Simulation summary

Crystal, Symmetry, Case, Theory, Theoretical smallest direct gap [eV]
ZrSnS₃Se, "P3m1, No. 156", -, r2SCAN+rVV10, 1.497
ordered RbNaSe₀.₅Te₀.₅, "P4mm, No. 99", using the K₂Na₂SeTe cell parameters, MGGAC, 3.512
HfSiO₄, "I4₁/amd, No. 141", under 5 GPa pressure, WC, 5.780
B₃N₂P, "I-4m2, No. 119", -1.5% (110) biaxial strain, GAM, 1.673